First-principles data

Crystal; System; Functional; Remark; Result
zinc-doped AlP (F-43m) with a dopant concentration of 7.6×10²⁰ atoms/cm³ (3.12% of the aluminum replaced); periodic neutral impurities, r2SCAN lattice of the undoped host, spin-orbit coupling neglected; LAK on r²SCAN geometries; not checked against measurements; "change in energy with doping of the lowest level arising from valence band edge splitting -0.425 eV; spectral weight of the lowest sublevel of the split valence band edge 10 %; E_v(doped) − E_v(undoped) for the second-lowest sublevel of the split edge 0.135 eV; weight of the second-lowest split VBM level in the spectral function 88 %"
4H-SiC (P63mc) with a substitutional Cd concentration of 3.0×10²¹/cm³ (6.25% of C lattice sites); neutral dopants periodically arranged on hexagonal sites (4 Si neighbors, symmetry 3m), undoped lattice constants from r2SCAN, SOC omitted; TASK on r²SCAN geometries; "not checked against measurements; the structure may be peculiar to so small a cell; another form is close in energy, and other methods may prefer it"; "change in energy with doping of the lowest level arising from valence band edge splitting -0.266 eV; spectral weight of the lowest sublevel of the split valence band edge 71 %; E_v(doped) − E_v(undoped) for the second-lowest sublevel of the split edge 4.449 eV; weight of the second-lowest split VBM level in the spectral function 9 %"
F-43m phase of AlP with Cd-for-Al substitution at 6.25% of the Al positions (doping level 1.5×10²¹ cm⁻³); periodic neutral impurities, r2SCAN lattice of the undoped host, spin-orbit coupling neglected; HSE06 on r²SCAN geometries; not checked against measurements; "change in energy with doping of the lowest level arising from valence band edge splitting -0.523 eV; spectral weight of the lowest sublevel of the split valence band edge 17 %; E_v(doped) − E_v(undoped) for the second-lowest sublevel of the split edge 0.238 eV; weight of the second-lowest split VBM level in the spectral function 79 %"
heavily Cd-doped GaAlAs2 (P-4m2) with 6.25% substitution on the Al sublattice (6.8×10²⁰ cm⁻³); atomically ordered alloy, neutral dopants on a regular lattice, r2SCAN cell of the dopant-free crystal, SOC off; HSE06 on r²SCAN geometries; not checked against measurements; "change in energy with doping of the lowest level arising from valence band edge splitting -0.629 eV; spectral weight of the lowest sublevel of the split valence band edge 7 %; E_v(doped) − E_v(undoped) for the second-lowest sublevel of the split edge 0.142 eV; weight of the second-lowest split VBM level in the spectral function 90 %"
Zn2SnO4 (P4122) with F on 3.12% of the O sites (1.5×10²¹ cm⁻³); periodic array of neutral dopants, site beside 3 Zn and 1 Sn, at the undoped r2SCAN lattice, site symmetry 1, no spin-orbit coupling; HSE06 on r²SCAN geometries; "not checked against measurements; another form is close in energy, and other methods may prefer it"; "change in energy with doping of the lowest level arising from valence band edge splitting -0.216 eV; spectral weight of the lowest sublevel of the split valence band edge 8 %; E_v(doped) − E_v(undoped) for the second-lowest sublevel of the split edge -0.005 eV; weight of the second-lowest split VBM level in the spectral function 76 %"
4H-SiC:Mg (P63mc, 1.56% of Si sites, [Mg] = 7.6×10²⁰ cm⁻³); ordered array of neutral impurities on quasi-cubic (k) sites, 4 nearest-neighbor C, pure host's r2SCAN lattice, local symmetry 3m, spin-orbit coupling neglected; LAK on r²SCAN geometries; "not checked against measurements; another form is close in energy, and other methods may prefer it; the valence band edge is ill-defined"; "doping-induced shift of the lowest level of the split valence band edge (minority spin) -0.083 eV; spectral weight of the lowest-lying minority-spin level derived from the valence-band edge 77 %; energy of the second-lowest minority-spin VBM-derived level relative to the undoped VBM 0.535 eV; spectral weight of the next-to-lowest minority-spin level formed by the splitting of the top of the valence band 22 %"
orthorhombic MgZnO2 (Pmc2₁) doped with Al at 3.12% of the Zn sites, i.e. 6.6×10²⁰ Al per cm³; atomically ordered alloy, neutral dopants on a regular lattice, r2SCAN cell of the dopant-free crystal, SOC off; TASK on r²SCAN geometries; not checked against measurements; "change in energy with doping of the lowest level arising from valence band edge splitting -0.064 eV; spectral weight of the lowest sublevel of the split valence band edge 30 %; E_v(doped) − E_v(undoped) for the second-lowest sublevel of the split edge 0.043 eV; weight of the second-lowest split VBM level in the spectral function 58 %"
F-43m phase of BAs with O-for-As substitution at 6.25% of the As positions (doping level 2.3×10²¹ cm⁻³); periodic dopants (q = 0, site sym. mm2), undoped r2SCAN cell, w/o SOC; LAK on r²SCAN geometries; "not checked against measurements; the valence band edge is ill-defined"; "doping-induced shift of the lowest level of the split valence band edge (majority spin) -0.402 eV; majority-spin spectral weight of the lowest VBM sublevel 27 %; doping-induced valence-band-edge shift ΔE_v for the second-lowest split component (majority spin) -0.298 eV; spectral weight of the second-lowest VBM-derived level (majority spin) 15 %; energy shift on doping of the third-lowest valence-band-edge state, majority spin 0.233 eV; share of spectral weight in the third-lowest sublevel of the split VBM, majority spin 22 %"